Cu11V6O26 in P-1 by r2SCAN+U+rVV10 -> shear modulus of elasticity 46 GPa, E 117 GPa
La2MgPdO6 in P21/c by HSE06 -> calculated minimum vertical gap between the valence and conduction bands 3.52 eV, calculated SOC-corrected band gap 3.48 eV, ρ 6.84 g cm⁻³, signed distance to the hull of all other phases (positive above) -32 meV per atom
In8SbP7 in F-43m by the study of doping limits (r2SCAN, against HSE06's band edges) -> n-type Fermi-level pinning position below the conduction band edge -0.99 eV, p-type doping limit relative to the valence band maximum -0.41 eV, min(n-type doping limit below CBM, p-type doping limit above VBM) -0.99 eV
MgZnS2 in Pna21 by r²SCAN -> magnetic moment per atom 0.00 μB per atom